crystal; symmetry; system; observed; method; remark; work function [eV]
Pd2Rh; P-3m1, #164; (0001) slab, 20.2 Å thick; -; LDA; -; 5.45
rock-salt indium(III) nitride; Fm-3m, #225; (001) slab, 13.9 Å thick; -; PBE; doubtful; 4.23
Ga3AsBi2; Imm2; (010) surface, 19.4 Å film; -; PBE+D4; -; 4.09
ordered Ca0.75Sr0.25; Pm-3m, #221; (111) slab, 9.7 Å thick; -; PBEsol; -; 2.86
Cd2EuAs2; P-3m1, #164; (0001) slab, 14.2 Å thick; -; PBEsol; -; 3.37
bcc chromium metal; -; (110) slab, 4.0 Å thick; Cr (α, bcc, Im-3m): work function = 4.5 eV; PBE; doubtful; 3.71
Au3AgIn; P3m1; (11-20) surface, 6.9 Å film; -; PBEsol; -; 4.70
Zr2Si (dizirconium silicide); I4/mcm, #140; (101) slab, 10.3 Å thick; -; PBE; -; 2.87
TaTiSi2; P-6m2, #187; (11-20) slab, 7.3 Å thick; -; PBEsol; -; 3.59
TiSi2 (titanium disilicide); -; (001) slab, ~7 Å thick, outermost Si replaced by Al; -; PBE+rVV10L; -; 4.52
SnTaS4; -; 2D slab; -; r2SCAN; -; 5.54
TiSe (titanium monoselenide); P6_3/mmc, #194; (10-10) slab, 8.7 Å thick; -; LDA; -; 4.07
FeCoB2; Pmn21; (100) surface, 9.0 Å film; -; PBE; -; 5.04
Al2RuCo; P4/mmm, #123; (110) slab, 8.2 Å thick; -; PBEsol; -; 4.86
In2AuSb2; P2/c, #13; (001) slab, 11.4 Å thick; -; PBEsol; -; 4.31
ordered Ta0.5Nb0.5WS4; -; Cl_S (next to 1 Nb, 1 Ta and 1 W) in a sheet, substitution level 1/24; -; r2SCAN+SOC; doubtful; 5.84